Simulation summary

* VCrCl₆ (R3), sheet, 1 layer: DFT-PBE net moment 0.62 μB/atom
* PdAu, (11-20) film, about 8 Å thick ({110} on the underlying cubic axes), with Ni for the outermost Pd: DFT-PBEsol net moment 0.20 μB/atom
* IrCo₂ (C2/c), (001) face, 10.4 Å film: DFT-PBE net moment 1.29 μB/atom
* Fe (Im3̄m): DFT-PBEsol net moment 2.09 μB/atom; vs observed: saturation moment per atom = 2.22 μB (ground state)
* TaVNb₂S₈, sheet: DFT-PBE net moment 0.15 μB/atom
* MnVO₄ (Cmmm), (100) face, 9.5 Å film: DFT-PBE net moment 0.67 μB/atom
* Fe₃Co₂ (R3̄m), (0001) face, 8.2 Å film: DFT-r2SCAN net moment 2.46 μB/atom
* CdI2-type FeBr₂ (P3̄m1), sheet, 3 layers: r²SCAN+rVV10 net moment 1.33 μB/atom
* TiVO₄ (Cmmm), (010) face, 9.9 Å film: DFT-PBEsol net moment 0.17 μB/atom
* rock-salt MnO (Fm3̄m): DFT (LDA) (remark: not the ground state) net moment 2.30 μB/atom
* CdMnBr₃Cl, sheet: DFT-PBEsol net moment 0.83 μB/atom
* L10 NiFe (P4/mmm), (110) face, 7.0 Å film: DFT-r2SCAN net moment 1.78 μB/atom
* CoAl, (001) film, about 12 Å thick (on the ordered crystal's own axes): optB86b-vdW net moment 0.16 μB/atom
* EuCd2As2 (P-3m1), (0001) surface, 14.2 Å film: DFT-r2SCAN net moment 1.40 μB/atom
* MgFeF4 (Cmmm), (010) surface, 13.7 Å film: DFT-PBEsol net moment 0.67 μB/atom
* Ti2ZrVO8 (C222): DFT-HSE06 net moment 0.08 μB/atom
* TiMoFe₂ (P4/mmm): DFT-PBE net moment 0.48 μB/atom
* MnP (Pnma), (001) face, 5.8 Å film: DFT (LDA) net moment 0.97 μB/atom
* Ni, (111) face, 4.0 Å film: DFT-PBEsol net moment 0.70 μB/atom
* Co₂AgCu₂ (C2/m), (001) face, 4.3 Å film: DFT-PBEsol net moment 0.81 μB/atom
* LiMnS₂ (R3̄m), (112̄0) face, 5.3 Å film: DFT-PBE (remark: not the ground state) net moment 1.00 μB/atom
* Fe3Ni (Cmmm), (010) surface, 5.8 Å film: optB86b-vdW net moment 2.16 μB/atom
* NbMn, (010) film, about 11 Å thick ({110} on the underlying cubic axes), with Cr for the outermost Mn: vdW-DF-cx net moment 0.11 μB/atom
* FeSbO₄ (I4₁md), (110) face, 4.7 Å film: DFT-PBE net moment 0.82 μB/atom